Simulation summary

formula & system & theory & remark & longest silicon-hydrogen bond length in the adsorbate [angstrom] & d(Si–Si) in the adsorbate [angstrom] \\
\hline
adsorbed Si3H8 on tetragonal MoSi2(112) (Si termination, 8.1 Cl/nm² preadsorbed) & periodic surface cell of 1.24 square nanometres & rev-vdW-DF2 & the surface itself rearranges; the layer has a lower arrangement that the search missed; may include a further rebuilding of the surface & 1.50 & 2.35 \\